Calculated properties

one-shot HSE06 on r2SCAN+rVV10 orbitals and geometries predicts that a Pca2_1 Hf0.5Zr0.5O2 (101) slab in vacuum (8 cation layers) (c as the polar axis, Hf layers alternating with Zr layers, each surface carrying 1 adsorbed H2O per 37 Å²) (remark: this method missed its lab check; it may have no barrier to the lower form; sensitive to the arrangement of H; only metastable; the k-mesh can miss a band edge) has an ionization energy from the bulk VBM at the positive polar surface of 6.73 eV and an IE from the bulk valence band edge (P⁻ face) of 8.63 eV.